Computed values

Formula	Space group	Case	Functional	Remark	Result
TiZrHfN$_{3}$	No. 156	-	PET-OMat-S (machine-learned potential)	without LO-TO splitting	highest zone-center phonon 541 cm-1
ordered Mg$_{0.5}$Cd$_{0.5}$Se	No. 160	ε = -3.6% along [0001], all other strain components zero	mTASK	-	computed smallest direct gap 3.244 eV
InCuNi	No. 74	lattice parameters set to NiAuIn values	r2SCAN+rVV10	-	magnetic moment 0.0 μB/atom
ZrSe$_{2}$I$_{2}$	No. 12	-	PET-OMat-S+D3(BJ) (machine-learned potential)	-	formation energy -1.1 eV/atom
ordered Cd$_{0.6}$Zn$_{0.4}$Se$_{0.6}$S$_{0.2}$Te$_{0.2}$	No. 8	ε = +2% along [010], all other strain components zero	Stillinger-Weber (force field)	-	energy relative to the unstrained cell 3.309 meV/atom; uniaxial stress, positive in tension 1.994 GPa
Ti2VC3	P-3m1	-	PET-OMAD-S (machine-learned potential)	-	elastic constant C44 185.0 GPa; Poisson's ratio (Hill average) 0.233; longitudinal speed of sound in a polycrystal 9.342 km/s; transverse speed of sound in a polycrystal 5.511 km/s; elastic Debye temperature 859.8 K
Sn3Ge2SiN8	R3m	-	DFT (PBEsol)	-	hole mass (harmonic mean over directions) 0.643 m_e; shear modulus (Hill average) 138.7 GPa; Young's modulus (Hill average) 341.2 GPa; elastic constant C11 408.7 GPa; elastic constant C12 116.1 GPa
aluminium nitride	No. 225	+1% biaxial strain in (001), no Poisson relaxation	vdW-DF3-opt1	-	energy relative to the unstrained cell 3.023 meV/atom; mean in-plane stress, positive in tension 5.789 GPa
Ca3AlO	Pm-3m	-	DFT (PBEsol)	without LO-TO splitting	highest zone-center phonon 283 cm-1
GaTi$_{6}$Si	No. 187	-	DFT (PBEsol)	-	lowest optical phonon at the zone centre (negative if imaginary) 119.4 cm⁻¹
ordered Ba$_{0.5}$Sr$_{0.5}$Zn	No. 123	-	r2SCAN meta-GGA	-	lattice constant a 3.985 Å; lattice constant c 7.960 Å; density 4.672 g/cm³; mean distance to the nearest neighbour 3.409 Å
MgCd5Se2Te4	P3m1	-	PET-OMat-S (machine-learned potential)	-	shear modulus (Hill average) 13.27 GPa; Young's modulus (Hill average) 35.54 GPa; elastic constant C11 55.36 GPa; elastic constant C12 29.87 GPa; elastic constant C13 24.83 GPa; elastic constant C33 62.61 GPa